Computed values

formula	space group	method	result
TiCu2Ge	P4/mmm, #123	DFT (PBEsol)	C33 187.9 GPa; C44 73.47 GPa; ν (Hill average) 0.310
dititanium nitride	P-31m, #162	DFT (PBEsol)	C33 374.8 GPa; C44 85.65 GPa; ν (Hill average) 0.289; polycrystalline longitudinal elastic wave velocity v_l 8.356 km s⁻¹; transverse acoustic velocity v_T in polycrystalline form 4.553 km s⁻¹; Debye temperature Θ_D from the average sound velocity 662.0 K
Ag2CuSnSe4	I-42m, #121	DFT (PBEsol)	C33 80.35 GPa; C44 22.04 GPa; ν (Hill average) 0.390; polycrystalline longitudinal elastic wave velocity v_l 3.653 km s⁻¹; transverse acoustic velocity v_T in polycrystalline form 1.549 km s⁻¹; Debye temperature Θ_D from the average sound velocity 179.1 K
Mn2Fe4Ni	R-3m, #166	DFT (r2SCAN)	C33 611.6 GPa; C44 129.7 GPa; ν (Hill average) 0.280; polycrystalline longitudinal elastic wave velocity v_l 7.421 km s⁻¹; transverse acoustic velocity v_T in polycrystalline form 4.100 km s⁻¹; Debye temperature Θ_D from the average sound velocity 628.6 K
CaAg2GeSi	I4mm, #107	DFT (PBEsol)	C33 149.7 GPa; C44 42.01 GPa; ν (Hill average) 0.301; polycrystalline longitudinal elastic wave velocity v_l 4.671 km s⁻¹; transverse acoustic velocity v_T in polycrystalline form 2.493 km s⁻¹; Debye temperature Θ_D from the average sound velocity 309.9 K
Sc5SiTe4	I4/m, #87	DFT (PBEsol)	C33 178.5 GPa; C44 26.99 GPa; ν (Hill average) 0.270; polycrystalline longitudinal elastic wave velocity v_l 4.723 km s⁻¹; transverse acoustic velocity v_T in polycrystalline form 2.651 km s⁻¹; Debye temperature Θ_D from the average sound velocity 306.3 K
Mg2CdZnO4	P3m1, #156	DFT (PBEsol)	C33 173.1 GPa; C44 26.29 GPa; ν (Hill average) 0.377; polycrystalline longitudinal elastic wave velocity v_l 5.849 km s⁻¹; transverse acoustic velocity v_T in polycrystalline form 2.596 km s⁻¹; Debye temperature Θ_D from the average sound velocity 372.3 K
Ir2PdGa3	P4/mmm	DFT (PBEsol)	C33 246.6 GPa; C44 52.93 GPa; ν (Hill average) 0.367; polycrystalline longitudinal elastic wave velocity v_l 4.575 km s⁻¹; transverse acoustic velocity v_T in polycrystalline form 2.099 km s⁻¹; Debye temperature Θ_D from the average sound velocity 292.2 K
Ga7As5Sb2	R3m, #160	DFT (PBEsol)	C33 127.3 GPa; C44 33.62 GPa; ν (Hill average) 0.255; Vickers hardness predicted by an empirical model 5.512 GPa
HfZrN2	P-6m2	DFT (PBEsol)	C33 562.6 GPa; C44 130.3 GPa; ν (Hill average) 0.248; polycrystalline longitudinal elastic wave velocity v_l 6.814 km s⁻¹; transverse acoustic velocity v_T in polycrystalline form 3.945 km s⁻¹; Debye temperature Θ_D from the average sound velocity 576.2 K
ZnAl2SiAs4	I-42m, #121	DFT (PBEsol)	C33 110.8 GPa; C44 53.69 GPa; ν (Hill average) 0.264; polycrystalline longitudinal elastic wave velocity v_l 5.543 km s⁻¹; transverse acoustic velocity v_T in polycrystalline form 3.140 km s⁻¹; Debye temperature Θ_D from the average sound velocity 370.1 K
PtCuAl3	P3m1	DFT (PBEsol)	C33 310.7 GPa; C44 73.00 GPa; ν (Hill average) 0.266; polycrystalline longitudinal elastic wave velocity v_l 5.653 km s⁻¹; transverse acoustic velocity v_T in polycrystalline form 3.191 km s⁻¹; Debye temperature Θ_D from the average sound velocity 425.2 K
V5W4Ru	P4/mmm, #123	DFT (PBEsol)	C33 449.5 GPa; C44 72.80 GPa; ν (Hill average) 0.343; polycrystalline longitudinal elastic wave velocity v_l 5.512 km s⁻¹; transverse acoustic velocity v_T in polycrystalline form 2.695 km s⁻¹; Debye temperature Θ_D from the average sound velocity 374.2 K
Zr2TaGe2	P4/mbm, #127	hybrid DFT (HSE06)	C33 238.2 GPa; C44 123.5 GPa; ν (Hill average) 0.231; polycrystalline longitudinal elastic wave velocity v_l 5.718 km s⁻¹; transverse acoustic velocity v_T in polycrystalline form 3.382 km s⁻¹; Debye temperature Θ_D from the average sound velocity 423.8 K
Y3InO	P6_3/mmc, #194	DFT (PBEsol)	C33 151.1 GPa; C44 44.06 GPa; ν (Hill average) 0.235
Nb3Ni2	I4/mmm, #139	DFT (PBEsol)	C33 294.0 GPa; C44 63.98 GPa; ν (Hill average) 0.377
ScZr2Al	P4/mmm, #123	hybrid DFT (HSE06)	C33 133.2 GPa; C44 62.38 GPa; ν (Hill average) 0.287
Zr3V2Ag	P4/mmm, #123	DFT (PBEsol)	C33 147.0 GPa; C44 39.33 GPa; ν (Hill average) 0.386; polycrystalline longitudinal elastic wave velocity v_l 4.696 km s⁻¹; transverse acoustic velocity v_T in polycrystalline form 2.025 km s⁻¹; Debye temperature Θ_D from the average sound velocity 259.2 K
TaAsO5	P4/n	DFT (PBEsol)	C33 187.3 GPa; C44 52.84 GPa; ν (Hill average) 0.154; polycrystalline longitudinal elastic wave velocity v_l 4.904 km s⁻¹; transverse acoustic velocity v_T in polycrystalline form 3.136 km s⁻¹; Debye temperature Θ_D from the average sound velocity 442.7 K
Ba4AgZn	P4/mmm, #123	HISS	C33 26.79 GPa; C44 7.83 GPa; ν (Hill average) 0.232
TaTi2Mo5	P4_2/mmc, #131	DFT (PBEsol)	C33 348.8 GPa; C44 45.80 GPa; max. Γ phonon freq. (computed cell) 292.1 cm⁻¹; ν (Hill average) 0.377; polycrystalline longitudinal elastic wave velocity v_l 5.496 km s⁻¹; transverse acoustic velocity v_T in polycrystalline form 2.443 km s⁻¹
ScTiP	P4/nmm	DFT (PBEsol)	C33 259.6 GPa; C44 86.75 GPa; ν (Hill average) 0.262; polycrystalline longitudinal elastic wave velocity v_l 7.325 km s⁻¹; transverse acoustic velocity v_T in polycrystalline form 4.159 km s⁻¹; Debye temperature Θ_D from the average sound velocity 544.8 K
YPd4Ga8	I4/mmm, #139	hybrid DFT (HSE06)	C33 184.6 GPa; C44 45.58 GPa; ν (Hill average) 0.308
Sr6ZnBi2	P-62m	DFT (PBEsol)	C33 37.39 GPa; C44 19.91 GPa; ν (Hill average) 0.247; polycrystalline longitudinal elastic wave velocity v_l 3.036 km s⁻¹; transverse acoustic velocity v_T in polycrystalline form 1.758 km s⁻¹; Debye temperature Θ_D from the average sound velocity 174.0 K
HfRh3Ge2	P63/mmc	DFT (PBEsol)	C33 299.1 GPa; C44 71.37 GPa; ν (Hill average) 0.335; polycrystalline longitudinal elastic wave velocity v_l 5.191 km s⁻¹; transverse acoustic velocity v_T in polycrystalline form 2.584 km s⁻¹; Debye temperature Θ_D from the average sound velocity 350.6 K
Sc4ZrN4	I4/m	DFT (PBEsol)	C33 351.1 GPa; C44 121.9 GPa; ν (Hill average) 0.213; polycrystalline longitudinal elastic wave velocity v_l 8.531 km s⁻¹; transverse acoustic velocity v_T in polycrystalline form 5.149 km s⁻¹; Debye temperature Θ_D from the average sound velocity 727.5 K
Nb2AlW12	I4/m, #87	DFT (PBEsol)	C33 462.8 GPa; C44 121.3 GPa; max. Γ phonon freq. (computed cell) 317.6 cm⁻¹; formation energy referenced to the I4/m phases of AlW4 and NbW4 24.52 meV per atom; ν (Hill average) 0.308; polycrystalline longitudinal elastic wave velocity v_l 5.141 km s⁻¹
ZrNbCN	P3m1	hybrid DFT (HSE06)	C33 614.7 GPa; C44 139.9 GPa; ν (Hill average) 0.244
In2BSb3	I-4m2, #119	DFT (PBEsol)	C33 86.80 GPa; C44 29.40 GPa; ν (Hill average) 0.319; Vickers hardness predicted by an empirical model 3.367 GPa; polycrystalline longitudinal elastic wave velocity v_l 3.766 km s⁻¹; transverse acoustic velocity v_T in polycrystalline form 1.942 km s⁻¹
W5MoNi2	P-4m2	DFT (PBEsol)	C33 578.0 GPa; C44 97.06 GPa; max. Γ phonon freq. (computed cell) 302.8 cm⁻¹; ν (Hill average) 0.304; polycrystalline longitudinal elastic wave velocity v_l 5.364 km s⁻¹; transverse acoustic velocity v_T in polycrystalline form 2.845 km s⁻¹
Pb8Te	I4/mmm	DFT (PBEsol)	C33 58.78 GPa; C44 12.94 GPa; ν (Hill average) 0.443; polycrystalline longitudinal elastic wave velocity v_l 2.248 km s⁻¹; transverse acoustic velocity v_T in polycrystalline form 0.718 km s⁻¹; Debye temperature Θ_D from the average sound velocity 78.39 K
TaAu5	P4/mmm, #123	DFT (PBEsol)	C33 217.6 GPa; C44 55.22 GPa; ν (Hill average) 0.398; polycrystalline longitudinal elastic wave velocity v_l 3.544 km s⁻¹; transverse acoustic velocity v_T in polycrystalline form 1.462 km s⁻¹; Debye temperature Θ_D from the average sound velocity 191.5 K